Calculated properties

With r2SCAN+rVV10, we obtain for Ba6Bi3As (space group P21/c) a Bader partial charge averaged over Ba sites of 1.26 e, a Bader partial charge averaged over Bi sites of -1.87 e and a Bader partial charge averaged over As sites of -1.93 e.
With r2SCAN+rVV10, we obtain for Bi₃Te₄ (space group No. 12) a plasma frequency ω_p of 2.74 eV, an rms band velocity at the Fermi level of 5.39 ×10⁵ m/s, a bulk resistivity × electron mean free path of 37.3 ×10⁻¹⁶ Ω m², a lowest plasma frequency ω_p of 1.32 eV, a largest intraband plasma frequency of 3.51 eV and a resistivity–mean free path product along the best axis of 24.3 ×10⁻¹⁶ Ω m².